With BLYP, we obtain for Rb2SeBr4 [I4/mmm] (biaxially strained by +2% in the (110) plane) a calculated minimum direct band gap of 1.718 eV. With SevenNet-l3i5 (machine-learned potential), we obtain for Sc2Bi3Sb3S12 [R3] a v_t (polycrystal) of 1.625 km/s and an elastic Debye temperature θ_D of 181.7 K. With r²SCAN, we obtain for BaHAt [P4/nmm] an a of 4.791 Å, a unit cell dimension c of 8.102 Å, a calculated density of 6.219 g/cc, an average nearest-neighbour interatomic distance of 3.035 Å and a mean bond length at the At site for 14-fold coordination of 3.893 Å. With PBEsol+D3(BJ), we obtain for LiMgBi [P63mc] (remark: doubtful: the gap is so narrow that the bands may be crossed or inverted) a calculated minimum direct band gap of 0.144 eV. Experiment gives LiMgBi (antifluorite type, F-43m) a band gap of 0.4 eV.